formula  system  theory  remark  result
Mo(110)/amorphous Al₂O₃/Mo(110) with an excess of 6.2 O atoms nm⁻²  Mo atom (bonded to 1 O at 2.08 Å and 8 Mo at 2.56 to 3.20 Å; in the electrode's outer plane) in a stack  DFT-r2SCAN  one small model of the interface; the stack has a lower, rebuilt form  ground-state QTAIM charge of Mo 0.19 e
amorphous SiO₂ with one OH group per six Si atoms (Si₃₆O₇₅H₆ model)  reaction Si-OH + H2 → Si-H + H2O of one molecule with one Si-OH bond, local environment of one typical 1.62 Å bond: 4 O around the attacked Si, 1 H and 1 Si on the leaving O, whose remaining bond makes 124° with that bond  r2SCAN+rVV10  barely checked against measurements; the glass is a bond-switching model; probably about 0.2 eV too low, to judge by coupled cluster on molecules  ETS (vs. free gas + empty glass) 2.27 eV; activation barrier ΔE‡ referenced to the molecule's most stable precursor state at the bond 2.23 eV
bare (010) surface of NiSi (space group Pnma, b < a and b < c)  N atom (bonded to 2 H, and to Si of the surface) of intact adsorbed NH2, θ = 0.89 nm⁻²  r2SCAN+rVV10  the thin slab distorts; the surface is metastable, as it has a lower form  bonded N–H distance 1.01 Å; length of the N-Si bond to the substrate 1.71 Å; height along the surface normal, measured from the adsorbate-free slab's topmost heavy atom 1.8 Å
a free-standing (010) film of 4 cation layers cut from monoclinic (P21/c) Hf0.5Zr0.5O2  Hf and Zr in alternate planes, bare  r2SCAN+rVV10  not checked against measurements; the film left that phase as it relaxed, and what it became depends on the search; the k-mesh can miss a band edge  average ionization potential of the two surfaces 8.36 eV; electron affinity averaged over both surfaces 4.03 eV; theoretical bandgap (counting any surface states) 4.3 eV